Relaxed structures from a DFT study of these cases:
- P on Si's site with added H near the interface of HfO2/SiO2 on Si(001)
- P on Si's site near the interface of HfO2/SiO2 on Si(001)

They can include metastable forms and reference structures, such as a clean host or a free molecule. Learned potentials proposed many of the starting structures, and made any amorphous part.

A periodic cell (H4Hf33O130PSi121, charge -1), relaxed in r2SCAN:
289
Lattice="10.8885 0 0 0 10.8885 0 1.0762 -0.3654 37.9438" pbc="T T T"
O 2.856 2.729 0.125
O 8.321 8.107 0.179
Si 4.037 3.85 0.306
Si 9.462 9.265 0.282
Si 1.598 1.735 0.436
Si 2.004 7.054 0.4
Si 7.208 6.969 0.516
Si 4.103 9.39 0.451
Si 7.512 1.797 0.597
Si 9.181 3.575 0.635
Si 2.826 0.059 1.643
Si 0.237 8.146 1.568
Si 8.486 0.014 1.733
Si 5.672 2.776 1.678
Si 3.032 5.462 1.734
Si 8.312 5.387 1.824
Si 5.638 8.191 1.761
Si 0.108 2.762 1.872
Si 4.268 1.383 3.019
Si 9.784 6.796 3.04
Si 1.522 9.538 3.019
Si 1.565 4.161 3.093
Si 4.342 6.805 3.146
Si 7.035 9.568 3.072
Si 9.786 1.291 3.213
Si 6.922 4.106 3.18
Si 5.631 0.015 4.408
Si 8.348 2.705 4.44
Si 2.924 2.755 4.407
Si 2.908 8.194 4.383
Si 8.394 8.169 4.4
Si 0.228 5.488 4.468
Si 5.641 5.47 4.543
Si 0.256 10.837 4.51
Si 1.604 1.376 5.804
Si 6.986 1.363 5.79
Si 4.268 4.091 5.835
Si 9.731 4.086 5.781
Si 7.047 6.82 5.835
Si 1.582 6.868 5.805
Si 4.261 9.533 5.785
Si 9.735 9.499 5.813
Si 8.356 -0.006 7.102
Si 0.212 2.733 7.121
Si 5.645 2.721 7.132
Si 2.916 5.485 7.144
Si 5.647 8.188 7.143
Si 2.947 0.023 7.157
Si 8.399 5.44 7.157
Si 11.09 8.162 7.162
Si 4.315 1.381 8.519
Si 9.71 1.363 8.474
Si 1.558 4.121 8.501
Si 7.006 4.074 8.48
P 4.287 6.817 8.495
Si 9.741 6.806 8.531
Si 1.565 9.535 8.484
Si 7.022 9.546 8.513
Si 5.695 0.03 9.85
Si 11.05 -0.02 9.797
Si 8.346 2.709 9.826
Si 2.948 2.78 9.809
Si 5.655 5.434 9.809
Si 2.946 8.192 9.806
Si 11.086 5.44 9.867
Si 8.371 8.18 9.852
Si 1.553 1.375 11.043
Si 4.304 4.112 11.234
Si 9.675 4.078 11.177
Si 1.594 6.811 11.181
Si 6.977 6.824 11.182
Si 4.368 9.52 11.166
Si 9.705 9.545 11.239
Si 7.033 1.363 11.264
Si 2.955 0.064 12.343
Si 11.058 2.65 12.394
Si 8.314 5.454 12.522
Si 11.117 8.178 12.528
Si 5.674 2.742 12.605
Si 2.965 5.515 12.573
Si 5.679 8.177 12.598
Si 8.333 -0.038 12.663
Si 1.522 4.04 13.675
Si 1.665 9.606 13.715
Si 4.265 1.312 13.864
Si 9.785 1.327 13.899
Si 9.72 6.814 13.871
Si 7.004 4.12 13.994
Si 4.251 6.922 14.02
Si 7.004 9.482 14.119
Si 2.621 2.516 15.02
Si 10.921 5.184 15.018
Si 0.558 0.189 15.129
Si 8.724 2.973 15.148
Si 3.28 8.782 15.183
Si 5.088 10.408 15.18
Si 5.853 5.767 15.275
Si 8.243 7.845 15.417
O 1.571 1.391 15.59
O 9.834 4.092 15.658
O 7.066 6.761 15.744
H 0.811 5.826 16.105
O 3.066 3.319 16.374
O 8.171 2.202 16.49
O 11.2 10.258 16.543
H 5.361 -0.034 16.579
O 5.127 5.407 16.7
O 2.498 8.663 16.666
O 8.914 8.095 16.919
Si 1.288 9.37 17.503
Si 2.595 3.384 17.915
O 6.478 3.551 17.909
Si 7.866 2.722 17.985
O 10.034 5.923 17.985
O 1.072 3.985 18.053
Si 5.314 4.655 18.101
Si 9.79 7.517 18.161
O 11.228 8.257 18.205
O 9.229 3.476 18.49
O 2.675 1.908 18.553
O 3.825 4.215 18.61
Si 10.506 4.5 18.618
O 1.958 10.266 18.683
O 7.474 1.504 18.955
O 5.933 5.581 19.287
Si 2.063 0.77 19.501
O 9.016 7.76 19.61
O 11.451 1.29 19.883
O 6.666 10.089 19.984
Si 7.535 0.564 20.248
O 10.729 4.74 20.199
O 9.126 0.263 20.462
Si 6.383 5.194 20.794
O 2.925 0.601 20.86
Si 10.395 1.045 21.053
O 7.829 4.544 21.079
Si 9.201 8.001 21.204
Hf 6 8.808 21.301
O 5.284 4.163 21.439
O 6.376 6.666 21.505
O 7.067 1.235 21.638
O 10.364 8.963 21.596
O 3.256 5.772 21.667
Hf 9.726 4.479 21.806
O 10.036 2.429 21.901
O 4.149 8.245 21.891
O 7.857 8.574 22.038
O 9.324 6.589 22.063
O 2.846 3.159 22.168
Si 3.89 4.377 22.192
O 1.551 7.707 22.157
O 11.058 0.295 22.334
Si 3.016 7.197 22.374
O 5.404 10.282 22.573
Hf 3.14 1.048 22.769
O 11.291 4.824 23.143
Hf 0.694 9.247 23.125
Hf 7.584 6.641 23.319
O 2.589 9.971 23.285
Hf 6.577 0.864 23.525
O 4.895 1.962 23.576
O 1.593 1.827 23.736
O 6.47 5.018 23.824
O 3.842 4.61 23.852
O 8.86 4.877 23.948
Hf 10.437 1.555 23.953
O 8.41 1.992 24.005
O 3.348 7.218 24.05
O 5.883 7.623 24.041
Hf 4.443 9.206 24.124
Hf 1.846 3.841 24.174
Hf 10.428 6.045 24.73
O 11.461 7.842 24.663
O 10.637 10.619 24.735
O 8.725 7.46 24.782
O 6.222 10.161 24.89
Hf 7.505 3.619 25.014
Hf 5.042 5.935 24.988
O 3.717 0.344 25.066
O 10.999 3.082 25.261
O 6.578 1.686 25.539
O 1.378 5.493 25.465
Hf 4.539 2.206 25.716
O 2.716 3.023 25.902
O 5.587 4.021 25.934
Hf 2.157 7.328 26.013
O 3.716 8.782 26.03
O 6.697 6.287 26.331
O 3.758 6.032 26.511
O 8.606 9.781 26.521
O 9.789 6.009 26.607
Hf 6.823 -0.229 26.754
Hf 8.3 7.596 26.781
Hf 10.526 10.434 26.793
O 1.459 0.787 26.855
O 7.995 3.769 26.908
O 1.283 9.132 26.873
Hf 3.024 10.483 26.91
O 9.926 1.464 27.042
Hf 0.94 2.726 27.163
O 4.692 0.906 27.355
O 6.493 8.838 27.562
Hf 6.51 4.927 27.898
O 9.974 7.956 28.021
O 1.945 6.915 28.073
O 7.264 1.149 28.19
O 10.389 3.928 28.204
O 2.241 3.803 28.323
Hf 8.877 2.508 28.386
O 4.906 3.687 28.466
Hf 3.381 5.483 28.502
O 8.024 6.185 28.551
Hf 9.957 5.868 28.757
O 5.224 6.407 28.851
O 2.775 9.732 28.875
O 10.622 10.345 28.877
Hf 0.834 8.523 28.985
Hf 5.597 1.892 29.214
O 0.923 1.881 29.353
O 7.301 3.483 29.41
Hf 5.763 8.348 29.396
O 5.41 10.508 29.671
O 3.724 1.524 29.898
O 11.07 6.947 30.115
Hf 2.354 2.986 30.21
O 9.278 1.89 30.276
O 2.901 5.126 30.385
O 7.376 8.219 30.377
Hf 3.605 10.38 30.533
Hf 10.898 0.501 30.593
O 9.54 4.675 30.747
O 4.406 8.49 30.896
O 0.917 9.372 30.892
O 5.849 2.516 31.245
Hf 7.928 3.258 31.407
O 1.94 0.87 31.609
O 1.055 3.699 31.664
Si 7.711 8.413 31.947
Si 10.576 4.515 31.971
O 3.504 3.395 32.075
O 7.071 4.938 32.087
O 9.173 7.849 32.196
Hf 11.165 7.882 32.158
O 9.88 0.105 32.282
O 2.396 7.224 32.264
O 7.467 9.96 32.324
Si 4.83 2.61 32.525
Hf 2.516 5.196 32.477
O 7.808 1.714 32.627
O 11.237 5.828 32.628
O 3.2 9.848 32.703
O 6.503 7.599 32.766
Si 8.409 0.257 32.937
O 4.254 1.122 32.876
Si 2.738 0.487 33.002
O 4.724 5.956 32.951
Hf 4.053 7.965 32.974
O 9.756 3.605 33.073
Si 6.375 5.946 33.109
O 5.437 3.319 33.86
O 11.178 8.732 33.941
O 1.917 0.788 34.321
O 2.442 5.215 34.432
O 7.18 5.843 34.521
O 8.262 0.08 34.557
Si 9.978 3.447 34.743
O 3.41 7.63 34.822
O 11.504 2.89 35.073
O 9.246 7.473 35.244
O 3.481 2.543 35.325
O 8.777 2.52 35.254
O 9.633 4.925 35.284
Si 5.109 2.8 35.396
Si 10.742 8.148 35.38
O 6.193 1.569 35.522
Si 1.951 1.96 35.461
Si 8.477 6.066 35.496
Si 2.437 6.466 35.462
Si 7.808 1.25 35.581
O 11.813 6.985 35.719
O 5.439 3.804 36.634
O 10.804 9.224 36.62
O 1.861 1.268 36.918
O 2.861 5.907 36.922
O 7.861 5.992 36.991
O 8.156 0.797 37.077
H 10.722 3.627 37.237
H 5.824 9.599 37.18
O 4.093 7.896 37.9

A periodic cell (H4Hf33O130PSi121, net moment 1 μB), relaxed in r2SCAN:
289
Lattice="10.8885 0 0 0 10.8885 0 1.0762 -0.3654 37.9438" pbc="T T T"
O 2.858 2.73 0.144
O 8.32 8.114 0.196
Si 4.04 3.852 0.289
Si 9.465 9.268 0.264
Si 1.594 1.736 0.42
Si 2.004 7.051 0.378
Si 4.103 9.394 0.429
Si 7.207 6.97 0.498
Si 7.515 1.799 0.572
Si 9.185 3.581 0.612
Si 2.827 0.06 1.627
Si 0.24 8.146 1.551
Si 8.488 0.019 1.717
Si 5.677 2.776 1.662
Si 3.032 5.464 1.719
Si 5.637 8.195 1.744
Si 8.314 5.387 1.808
Si 0.105 2.767 1.859
Si 4.272 1.381 3
Si 9.787 6.797 3.021
Si 1.526 9.536 3.003
Si 1.566 4.162 3.075
Si 4.343 6.806 3.129
Si 7.036 9.573 3.052
Si 9.785 1.296 3.198
Si 6.928 4.103 3.164
Si 5.634 0.017 4.398
Si 8.351 2.706 4.44
Si 2.925 2.752 4.394
Si 2.911 8.192 4.378
Si 8.395 8.172 4.386
Si 0.228 5.488 4.457
Si 5.644 5.469 4.53
Si 0.256 10.839 4.497
Si 1.604 1.375 5.792
Si 6.985 1.363 5.785
Si 4.268 4.092 5.82
Si 9.734 4.089 5.776
Si 7.049 6.821 5.82
Si 1.58 6.866 5.797
Si 4.265 9.536 5.775
Si 9.735 9.501 5.801
Si 8.356 -0.007 7.105
Si 0.215 2.732 7.123
Si 5.642 2.724 7.134
Si 2.916 5.482 7.144
Si 5.652 8.188 7.144
Si 2.948 0.025 7.156
Si 8.399 5.445 7.159
Si 11.089 8.163 7.161
Si 4.314 1.381 8.52
Si 9.712 1.362 8.476
Si 1.56 4.119 8.505
Si 7.001 4.081 8.482
P 4.291 6.813 8.493
Si 9.743 6.808 8.533
Si 1.568 9.532 8.484
Si 7.023 9.545 8.518
Si 11.054 -0.023 9.81
Si 8.344 2.71 9.837
Si 2.95 2.779 9.824
Si 5.651 5.441 9.828
Si 2.949 8.185 9.822
Si 5.694 0.033 9.859
Si 11.087 5.44 9.876
Si 8.372 8.179 9.866
Si 1.553 1.376 11.057
Si 4.302 4.113 11.249
Si 9.676 4.078 11.187
Si 1.593 6.808 11.193
Si 6.977 6.827 11.199
Si 4.368 9.524 11.176
Si 7.032 1.363 11.275
Si 9.707 9.543 11.253
Si 2.955 0.066 12.366
Si 11.057 2.651 12.415
Si 8.316 5.451 12.545
Si 11.118 8.176 12.548
Si 5.675 2.74 12.627
Si 2.963 5.516 12.594
Si 5.679 8.181 12.619
Si 8.331 -0.038 12.681
Si 1.522 4.04 13.694
Si 1.665 9.604 13.733
Si 4.268 1.31 13.887
Si 9.784 1.325 13.916
Si 9.722 6.814 13.892
Si 7.002 4.118 14.017
Si 4.251 6.923 14.038
Si 7.003 9.485 14.141
Si 2.621 2.516 15.045
Si 10.923 5.185 15.045
Si 0.555 0.184 15.151
Si 8.722 2.966 15.174
Si 3.278 8.78 15.209
Si 5.091 10.41 15.211
Si 5.848 5.767 15.3
Si 8.244 7.846 15.441
O 1.569 1.388 15.595
O 9.833 4.089 15.662
O 7.065 6.762 15.747
H 0.818 5.827 16.125
O 3.061 3.325 16.387
O 8.174 2.188 16.505
H 5.363 -0.03 16.608
O 11.198 10.25 16.555
O 5.111 5.418 16.712
O 2.493 8.66 16.678
O 8.916 8.096 16.93
Si 1.284 9.367 17.528
Si 2.589 3.385 17.936
O 6.475 3.559 17.877
Si 7.857 2.724 18
O 10.03 5.918 17.979
O 1.067 3.984 18.056
Si 5.311 4.655 18.114
Si 9.787 7.509 18.18
O 11.226 8.248 18.214
O 9.224 3.477 18.49
O 2.673 1.902 18.553
O 3.823 4.214 18.62
Si 10.501 4.5 18.633
O 1.96 10.267 18.692
O 7.444 1.515 18.967
O 5.943 5.577 19.288
Si 2.066 0.771 19.517
O 9.007 7.752 19.614
O 0.565 1.292 19.887
O 6.663 10.087 19.982
O 10.726 4.748 20.205
Si 7.53 0.561 20.254
O 9.126 0.272 20.437
Si 6.386 5.197 20.802
O 2.932 0.599 20.867
Si 10.389 1.047 21.052
O 7.832 4.543 21.075
Si 9.2 8.003 21.211
Hf 5.998 8.814 21.312
O 5.285 4.166 21.437
O 6.382 6.672 21.503
O 7.075 1.227 21.646
O 10.371 8.964 21.577
O 3.256 5.771 21.663
Hf 9.722 4.48 21.819
O 10.031 2.432 21.896
O 4.146 8.245 21.88
O 7.86 8.582 22.043
O 9.323 6.593 22.066
O 2.851 3.157 22.168
Si 3.89 4.378 22.193
O 1.549 7.706 22.152
O 11.041 0.293 22.334
Si 3.014 7.198 22.37
O 5.393 10.291 22.576
Hf 3.147 1.048 22.781
O 11.293 4.826 23.142
Hf 0.692 9.245 23.12
Hf 7.584 6.649 23.325
O 2.583 9.97 23.284
Hf 6.578 0.864 23.535
O 4.901 1.969 23.582
O 1.59 1.826 23.731
O 6.471 5.023 23.819
O 3.841 4.614 23.851
O 8.861 4.878 23.944
Hf 10.435 1.553 23.955
O 8.409 1.996 24.005
O 3.347 7.221 24.045
O 5.882 7.63 24.034
Hf 4.438 9.208 24.126
Hf 1.846 3.84 24.172
Hf 10.429 6.044 24.731
O 11.461 7.841 24.659
O 10.636 10.617 24.733
O 8.728 7.463 24.783
O 6.22 10.16 24.892
Hf 7.504 3.621 25.012
Hf 5.041 5.938 24.984
O 3.716 0.347 25.058
O 10.999 3.084 25.258
O 6.581 1.685 25.544
O 1.379 5.492 25.464
Hf 4.541 2.211 25.72
O 2.716 3.023 25.898
O 5.588 4.024 25.93
Hf 2.155 7.328 26.009
O 3.715 8.783 26.029
O 6.698 6.286 26.325
O 3.759 6.035 26.508
O 8.605 9.78 26.521
O 9.789 6.007 26.607
Hf 6.821 -0.233 26.756
Hf 8.299 7.597 26.781
Hf 10.524 10.433 26.788
O 1.457 0.788 26.852
O 7.995 3.769 26.906
O 1.281 9.131 26.869
Hf 3.021 10.485 26.905
O 9.925 1.465 27.036
Hf 0.938 2.727 27.157
O 4.69 0.903 27.353
O 6.495 8.831 27.56
Hf 6.508 4.927 27.892
O 9.973 7.955 28.02
O 1.942 6.913 28.07
O 7.265 1.145 28.191
O 10.389 3.926 28.203
O 2.24 3.801 28.32
Hf 8.875 2.507 28.38
O 4.905 3.68 28.456
Hf 3.378 5.483 28.494
O 8.023 6.183 28.549
Hf 9.955 5.867 28.751
O 5.223 6.402 28.848
O 2.773 9.73 28.868
O 10.62 10.344 28.873
Hf 0.833 8.523 28.978
Hf 5.596 1.89 29.206
O 0.923 1.879 29.351
O 7.298 3.481 29.406
Hf 5.764 8.342 29.391
O 5.407 10.499 29.664
O 3.726 1.519 29.899
O 11.067 6.949 30.115
Hf 2.355 2.982 30.203
O 9.276 1.889 30.273
O 2.903 5.125 30.381
O 7.378 8.215 30.373
Hf 3.602 10.375 30.523
Hf 10.898 0.5 30.586
O 9.537 4.674 30.745
O 4.405 8.484 30.893
O 0.922 9.373 30.886
O 5.851 2.511 31.242
Hf 7.927 3.254 31.397
O 1.942 0.869 31.608
O 1.056 3.699 31.659
Si 7.71 8.414 31.942
Si 10.576 4.514 31.964
O 3.504 3.394 32.072
O 7.073 4.936 32.085
Hf 11.164 7.879 32.142
O 9.172 7.853 32.202
O 9.881 0.102 32.278
O 2.395 7.223 32.261
O 7.462 9.962 32.318
Si 4.83 2.608 32.517
Hf 2.515 5.196 32.463
O 7.81 1.717 32.632
O 11.235 5.826 32.624
O 3.205 9.847 32.702
O 6.502 7.599 32.763
Si 8.409 0.257 32.926
O 4.255 1.126 32.887
O 4.724 5.954 32.949
Si 2.741 0.485 32.997
Hf 4.055 7.964 32.962
O 9.761 3.602 33.07
Si 6.374 5.947 33.1
O 5.437 3.321 33.854
O 11.189 8.726 33.936
O 1.92 0.786 34.319
O 2.437 5.209 34.426
O 7.18 5.844 34.516
O 8.264 0.076 34.55
Si 9.98 3.447 34.732
O 3.412 7.628 34.82
O 11.505 2.89 35.077
O 3.483 2.543 35.337
O 8.783 2.521 35.261
O 9.635 4.922 35.285
O 9.251 7.473 35.25
Si 1.951 1.961 35.449
Si 5.11 2.8 35.382
Si 2.439 6.463 35.445
Si 10.749 8.144 35.367
O 6.196 1.573 35.525
Si 8.48 6.065 35.48
Si 7.81 1.25 35.564
O 11.819 6.987 35.733
O 5.439 3.804 36.628
O 10.803 9.225 36.611
O 1.859 1.272 36.914
O 2.867 5.899 36.911
O 7.864 5.991 36.983
O 8.156 0.791 37.065
H 10.742 3.642 37.226
H 5.825 9.602 37.162
O 4.091 7.898 37.897

A periodic cell (H4Hf33O130PSi121, charge +1), relaxed in r2SCAN:
289
Lattice="10.8885 0 0 0 10.8885 0 1.0762 -0.3654 37.9438" pbc="T T T"
O 2.858 2.735 0.159
O 8.319 8.123 0.21
Si 9.467 9.273 0.244
Si 4.041 3.857 0.271
Si 1.592 1.739 0.404
Si 2.005 7.05 0.354
Si 4.104 9.399 0.405
Si 7.518 1.803 0.545
Si 7.206 6.973 0.48
Si 9.188 3.588 0.589
Si 0.243 8.149 1.529
Si 2.828 0.062 1.606
Si 5.681 2.78 1.642
Si 8.492 0.027 1.696
Si 3.035 5.468 1.701
Si 5.636 8.201 1.724
Si 0.102 2.771 1.843
Si 8.315 5.389 1.79
Si 4.275 1.383 2.975
Si 9.789 6.8 2.997
Si 1.528 9.537 2.982
Si 7.038 9.579 3.026
Si 6.933 4.104 3.144
Si 1.566 4.166 3.053
Si 4.344 6.811 3.108
Si 9.785 1.301 3.18
Si 5.637 0.023 4.378
Si 8.352 2.709 4.428
Si 2.926 2.752 4.371
Si 0.227 5.489 4.438
Si 2.914 8.194 4.364
Si 8.398 8.178 4.362
Si 5.646 5.473 4.511
Si 0.257 10.842 4.478
Si 1.606 1.377 5.774
Si 6.984 1.366 5.771
Si 4.268 4.093 5.796
Si 9.737 4.094 5.763
Si 7.054 6.825 5.798
Si 1.577 6.867 5.778
Si 4.27 9.541 5.757
Si 9.735 9.505 5.783
Si 2.952 0.029 7.149
Si 8.357 -0.005 7.101
Si 0.218 2.734 7.118
Si 5.637 2.728 7.129
Si 2.914 5.48 7.135
Si 5.66 8.192 7.135
Si 8.401 5.453 7.154
Si 11.087 8.164 7.154
Si 4.315 1.384 8.519
Si 9.716 1.363 8.472
Si 1.563 4.119 8.504
Si 6.994 4.093 8.476
P 4.294 6.813 8.482
Si 9.745 6.811 8.533
Si 1.577 9.527 8.476
Si 7.026 9.548 8.518
Si 11.062 -0.024 9.828
Si 2.953 2.78 9.836
Si 2.96 8.175 9.847
Si 5.696 0.037 9.868
Si 8.341 2.716 9.851
Si 11.088 5.442 9.885
Si 5.642 5.459 9.854
Si 8.377 8.181 9.879
Si 1.557 1.38 11.074
Si 9.679 4.081 11.2
Si 1.592 6.803 11.211
Si 6.982 6.837 11.22
Si 4.373 9.53 11.192
Si 7.031 1.364 11.29
Si 4.298 4.115 11.268
Si 9.711 9.542 11.269
Si 2.957 0.071 12.391
Si 11.058 2.654 12.439
Si 2.963 5.518 12.621
Si 8.322 5.452 12.57
Si 5.682 8.188 12.646
Si 11.12 8.177 12.569
Si 8.332 -0.035 12.701
Si 5.679 2.74 12.65
Si 1.524 4.041 13.718
Si 1.668 9.605 13.752
Si 4.273 1.311 13.914
Si 9.785 1.325 13.936
Si 9.727 6.816 13.915
Si 7.004 4.119 14.04
Si 4.253 6.926 14.059
Si 7.007 9.49 14.166
Si 2.622 2.517 15.071
Si 10.928 5.188 15.074
Si 0.554 0.179 15.174
Si 8.722 2.962 15.2
Si 3.279 8.782 15.234
Si 5.096 10.414 15.243
Si 5.846 5.768 15.325
Si 8.25 7.849 15.466
O 1.569 1.385 15.601
O 9.835 4.088 15.667
O 7.069 6.763 15.747
H 0.83 5.832 16.145
O 3.057 3.333 16.401
O 8.177 2.178 16.519
H 5.37 -0.023 16.636
O 11.197 10.24 16.566
O 5.101 5.431 16.727
O 2.491 8.658 16.69
O 8.923 8.098 16.942
Si 1.283 9.363 17.552
O 6.476 3.568 17.85
Si 7.851 2.724 18.017
Si 2.587 3.385 17.958
O 10.029 5.913 17.973
O 1.063 3.984 18.06
Si 5.312 4.657 18.129
Si 9.788 7.501 18.201
O 11.229 8.238 18.223
O 9.222 3.476 18.489
O 2.675 1.897 18.553
O 3.824 4.213 18.63
Si 10.499 4.5 18.649
O 1.963 10.269 18.698
O 7.418 1.525 18.978
O 5.952 5.575 19.293
Si 2.07 0.773 19.533
O 9.001 7.744 19.62
O 0.57 1.295 19.889
O 6.663 10.082 19.981
O 10.726 4.756 20.213
Si 7.528 0.556 20.26
O 9.129 0.28 20.412
Si 6.392 5.198 20.813
O 2.941 0.596 20.872
Si 10.386 1.048 21.052
O 7.836 4.536 21.069
Si 9.199 8.003 21.22
Hf 5.998 8.816 21.323
O 5.287 4.165 21.436
O 6.39 6.674 21.505
O 10.377 8.963 21.561
O 7.085 1.215 21.655
O 3.257 5.767 21.66
Hf 9.72 4.478 21.833
O 10.029 2.433 21.892
O 4.146 8.241 21.867
O 7.864 8.588 22.05
O 9.322 6.593 22.07
O 1.55 7.704 22.145
O 2.856 3.152 22.166
Si 3.892 4.376 22.195
O 11.03 0.289 22.332
Si 3.015 7.195 22.365
O 5.385 10.295 22.58
Hf 3.154 1.046 22.794
O 11.296 4.826 23.142
Hf 0.692 9.242 23.116
Hf 7.586 6.654 23.334
O 2.581 9.966 23.282
Hf 6.58 0.861 23.545
O 4.906 1.973 23.587
O 1.589 1.822 23.727
O 6.473 5.025 23.816
O 3.841 4.613 23.85
O 8.863 4.877 23.942
Hf 10.434 1.549 23.957
O 8.409 1.996 24.006
O 3.349 7.221 24.04
O 5.881 7.633 24.029
Hf 4.434 9.208 24.129
Hf 1.847 3.837 24.172
Hf 10.432 6.042 24.733
O 11.463 7.837 24.654
O 10.636 10.611 24.73
O 8.734 7.464 24.786
O 6.218 10.158 24.894
Hf 7.504 3.62 25.011
Hf 5.041 5.938 24.98
O 3.714 0.347 25.052
O 10.999 3.084 25.255
O 6.583 1.683 25.549
O 1.381 5.49 25.465
Hf 4.543 2.213 25.724
O 2.716 3.02 25.897
O 5.588 4.025 25.926
Hf 2.155 7.327 26.006
O 3.715 8.783 26.029
O 6.699 6.284 26.32
O 3.76 6.035 26.505
O 8.603 9.778 26.52
O 9.789 6.002 26.607
Hf 6.819 -0.238 26.759
O 1.454 0.786 26.848
Hf 8.298 7.596 26.782
Hf 10.521 10.431 26.785
O 7.994 3.767 26.904
O 1.278 9.129 26.864
Hf 3.018 10.484 26.901
O 9.922 1.463 27.03
Hf 0.935 2.725 27.153
O 4.688 0.899 27.351
O 6.497 8.822 27.558
Hf 6.506 4.925 27.888
O 9.972 7.951 28.019
O 1.939 6.909 28.066
O 7.263 1.139 28.193
O 10.387 3.921 28.203
O 2.238 3.797 28.318
Hf 8.873 2.503 28.374
O 4.902 3.673 28.448
Hf 3.375 5.48 28.487
O 8.021 6.179 28.546
Hf 9.953 5.863 28.747
O 5.22 6.396 28.845
O 2.77 9.725 28.861
O 10.618 10.341 28.87
Hf 0.833 8.52 28.971
Hf 5.593 1.886 29.2
O 0.921 1.874 29.349
O 7.294 3.477 29.402
Hf 5.764 8.335 29.386
O 5.402 10.488 29.656
O 3.725 1.513 29.9
O 11.064 6.947 30.115
Hf 2.354 2.977 30.198
O 9.272 1.886 30.272
O 2.902 5.122 30.378
O 7.377 8.21 30.37
Hf 3.598 10.367 30.515
Hf 10.895 0.497 30.58
O 9.533 4.67 30.744
O 4.402 8.477 30.891
O 0.925 9.37 30.881
O 5.85 2.504 31.239
Hf 7.924 3.25 31.388
O 1.94 0.866 31.607
O 1.055 3.698 31.654
Si 7.707 8.413 31.938
Si 10.575 4.512 31.958
O 3.502 3.39 32.069
O 7.072 4.931 32.081
Hf 11.16 7.875 32.127
O 9.169 7.854 32.207
O 9.879 0.096 32.275
O 2.392 7.221 32.259
O 7.456 9.961 32.313
Si 4.828 2.605 32.509
Hf 2.512 5.194 32.45
O 7.81 1.719 32.637
O 11.232 5.824 32.622
O 3.208 9.845 32.701
O 6.5 7.597 32.76
Si 8.407 0.254 32.916
O 4.254 1.128 32.899
O 4.721 5.95 32.946
Hf 4.054 7.961 32.95
Si 2.742 0.482 32.992
O 9.764 3.599 33.069
Si 6.371 5.945 33.09
O 5.436 3.321 33.847
O 11.197 8.72 33.929
O 1.921 0.783 34.318
O 2.429 5.202 34.421
O 8.264 0.07 34.545
O 7.179 5.841 34.511
Si 9.98 3.445 34.722
O 3.413 7.625 34.819
O 11.502 2.889 35.082
O 3.483 2.543 35.347
O 8.787 2.519 35.268
O 9.635 4.917 35.288
O 9.254 7.47 35.254
Si 1.95 1.962 35.436
Si 5.11 2.799 35.367
Si 2.438 6.46 35.429
Si 10.754 8.139 35.353
Si 7.809 1.248 35.547
O 6.196 1.574 35.528
Si 8.481 6.062 35.464
O 11.822 6.989 35.747
O 5.438 3.804 36.62
O 10.8 9.228 36.6
O 1.855 1.273 36.909
O 2.871 5.891 36.901
O 7.864 5.993 36.974
O 8.15 0.784 37.055
H 5.828 9.608 37.141
H 10.763 3.661 37.215
O 4.091 7.901 37.889
